Simulation summary

Formula	Symmetry	Case	Theory	Remark	Result
gas-phase bond fission of SO2Br yielding SOBr + O	-	-	PBE0-D3(BJ)//ωB97X-D3(BJ)	not checked against measurements	bond dissociation energy at 0 K 3.71 eV
TaCl* + * → Ta* + Cl* on Al-terminated Al3Ta(110), with * a surface site	-	-	r²SCAN+rVV10//rev-vdW-DF2	the same calculation in rev-vdW-DF2 missed its lab check	intrinsic activation energy of the surface step, from the adsorbed reactant 1.19 eV
HCl on hydroxylated wz-ZnO(0001) with 5.6 nm⁻² bridging OH	-	coverage 0.92 per nm², reacted: split into Cl (on Zn) and H (on O), 1 Cl-H bond opened	r²SCAN+rVV10	the slab has an unscreened polarization field	nonlocal dispersion component of E_ads -0.15 eV
Cu	Fm-3m	jump of one solute Ge atom into a neighboring Cu vacancy, jump distance 2.53 Å, fractional displacement (0, 0.5, 0.5)	RPBE + a wind-force scattering model	the same calculation in r2SCAN missed its lab check	electromigration wind-force coefficient K, Z*_wind × ρ, with j parallel to the jump vector (negative = force in the direction of electron flow) -341 μΩ-cm